First-principles data

[PBEsol] Zn_3/InP(110) (clean surface), lowest-energy structure found, unreacted with the surface (remark: the same calculation in r2SCAN+rVV10 missed its lab check; may include a change of the surface itself; the intact adatom is only metastable): island binding energy per atom with respect to well-separated adatoms (> 0 if bound) = 0.11 eV, ΔE for detaching one adatom to infinite separation on the surface = 0.42 eV
[HSE06+D3(BJ)//r²SCAN+rVV10] a 2-atom In cluster on β-Si3N4(10-10) with 4.5 NH2 and 4.5 NH per nm², lowest form found, unreacted with the surface (remark: the same calculation in r2SCAN+rVV10 missed its lab check): island binding energy per atom with respect to well-separated adatoms (> 0 if bound) = 0.30 eV, ΔE for detaching one adatom to infinite separation on the surface = 0.60 eV, mean adsorption energy per atom relative to free atoms (positive = exothermic) = 1.36 eV
[HSE06+D3(BJ)//r²SCAN+rVV10] tantalum cluster (n = 4) on a monolayer MoSe₂ support, lowest-energy structure found, unreacted with the surface (remark: the same calculation in r2SCAN+rVV10 missed its lab check; rests on an intact structure that is metastable against reacting with the surface; the program warned about an electronic state): island binding energy per atom with respect to well-separated adatoms (> 0 if bound) = 2.51 eV, mean adsorption energy per atom relative to free atoms (positive = exothermic) = 5.03 eV, reaction energy for dissociation into adsorbed fragments of 2 and 2 atoms = 5.98 eV
[rev-vdW-DF2] titanium cluster (n = 4) on a monolayer MoS₂ support, lowest-energy structure found, unreacted with the surface (remark: the same calculation in r2SCAN+rVV10 missed its lab check; the intact adatom is only metastable; rests on an intact structure that is metastable against reacting with the surface): island binding energy per atom with respect to well-separated adatoms (> 0 if bound) = 1.12 eV, ΔE for detaching one adatom to infinite separation on the surface = 0.68 eV
[r²SCAN+rVV10] supported Ir_2 cluster on Mo(110) with a half-monolayer (2×1) adlayer of O in 3-fold hollows, most stable isomer identified, with any surface reaction (remark: this method missed its lab check; may include a change of the surface itself; it reacts with the surface, and a lower structure may well be missing): island binding energy per atom with respect to well-separated adatoms (> 0 if bound) = 0.20 eV
[PBEsol] cobalt cluster (n = 5) on a monolayer MoTe₂ support, lowest-energy structure found, unreacted with the surface (remark: the same calculation in r2SCAN+rVV10 missed its lab check; an atom lies within the surface; includes the cost of raising sunken adatoms to the surface; rests on an intact structure that is metastable against reacting with the surface): island binding energy per atom with respect to well-separated adatoms (> 0 if bound) = -0.66 eV
[PBEsol] Sn_n cluster (n = 2) on silylated α-cristobalite SiO₂(101) (OSiMe3 coverage 2.4 nm⁻², OH coverage 2.4 nm⁻²), lowest-energy structure found, unreacted with the surface (remark: the same calculation in r2SCAN+rVV10 missed its lab check; an atom lies within the surface; may include a change of the surface itself; includes the cost of raising sunken adatoms to the surface): island binding energy per atom with respect to well-separated adatoms (> 0 if bound) = 1.02 eV, ΔE for detaching one adatom to infinite separation on the surface = 2.05 eV
[rev-vdW-DF2] supported Bi_5 cluster on hydroxylated α-Al₂O₃(0001) at a bridging-OH density of 15.3 nm⁻², lowest-energy structure found, unreacted with the surface (remark: the same calculation in r2SCAN+rVV10 missed its lab check): island binding energy per atom with respect to well-separated adatoms (> 0 if bound) = 1.74 eV, ΔE for detaching one adatom to infinite separation on the surface = 1.12 eV, mean adsorption energy per atom relative to free atoms (positive = exothermic) = 2.26 eV, reaction energy for dissociation into adsorbed fragments of 3 and 2 atoms = 1.67 eV